orthorhombic TiTaMo3 in Fmm2, (100) surface, thickness t = 9.5 Å; vdW-DF (remark: doubtful: it includes the strain energy of another functional's geometry); surface energy γ: 2.9 J/m^2
LiCl in F-43m, (110) surface, 15.4 Å film; LAK (remark: doubtful: it includes the strain energy of another functional's geometry); surface energy γ: 0.3 J/m^2
tetragonal U2Pd2In in P4/mbm, (100) surface, thickness t = 11.2 Å; PET-OMat-S (machine-learned potential); surface energy γ: 1.3 J/m^2
Cd2HgSSe2 in P3m1, (11-20) surface, 6.4 Å film; PBEsol; surface energy γ: 0.3 J/m^2
alpha-calcium fluoride, (311) surface, thickness t = 11.4 Å; r²SCAN+D4; surface energy γ: 1.2 J/m^2 [experiment: CaF2 (Fm-3m): surface energy = 0.45 J/m² (298 K)]
AgAl in P4/mmm, (100) surface, 4.3 Å film; HSE06 (remark: doubtful: it includes the strain energy of another functional's geometry); surface energy γ: 0.9 J/m^2
tetragonal Ta3Ni4 in I4/mmm, (100) surface, thickness t = 6.3 Å; r²SCAN+rVV10 (remark: doubtful: it includes the strain energy of another functional's geometry); surface energy γ: 3.4 J/m^2
tetragonal MgHg4STe4 in I-4m2, (100) surface, thickness t = 9.1 Å; PBEsol+D3 (remark: doubtful: it includes the strain energy of another functional's geometry); surface energy γ: 0.4 J/m^2